According to optB86b-vdW, Hg3PoF6 (space group R-3) has a ΔE vs. competing phases of 58 meV atom⁻¹. At the r2SCAN+rVV10 level, strontium iodide (space group Pnma, orthorhombic) shows a heat of formation of -1.92 eV atom⁻¹. Experimentally, SrI2 (Pbca) has a formation enthalpy of -561.49 kJ/mol (single crystal, 298.15 K, solution calorimetry). According to PBEsol, LiSb₂Sn₂ (space group R-3m, rhombohedral) has a logarithmic average phonon frequency ω_log of 6.2 meV, a λ_L (clean limit) of 62 nm, a ξ_0 (clean limit) of 289 nm, a Fermi-surface variation of the superconducting energy gap Δ of 26 % and an electron–phonon coupling constant times mean square phonon energy of 76 meV². According to r2SCAN, Be₂C₂Mo (space group P6₃/mmc, hexagonal) has a density of 5.67 g/cm³, a ΔE vs. competing phases of -1 meV atom⁻¹, an atomization energy per atom of 5.92 eV atom⁻¹ and a N(E_F) of 0.01 per eV per atom.